DFT results

When an O atom (bonded to 4 In; 3.36 Å from the defect) at interstitial H (charge -1; as a hydroxyl; nearest metals Ga at 2.5 Å, In at 2.6 Å, In at 2.9 Å, Ga at 2.9 Å and In at 3.0 Å) in InGaZnO4 (amorphous, low density, 5.24 g/cm³) is calculated with HSE06 on r²SCAN geometries (remark: such values missed their lab check; a learned potential made the glass; metals trap two of the electrons, and in HSE06 such forms are almost never as stable as charge +1; includes a lasting rearrangement of the glass; the sign means little, as η is near 1), the NQCC C_Q for ¹⁷O is 3.75 MHz.
We ran r2SCAN meta-GGA on an O atom (bonded to 2 In and 2 Ga at 1.91 to 2.40 Å) in amorphous 4:1:1 indium-gallium-zinc oxide (pristine structure from quench run 3) (remark: such values missed their lab check; a learned potential made the glass) and found that its NQCC C_Q for ¹⁷O is 2.58 MHz and its η (EFG) is 0.17.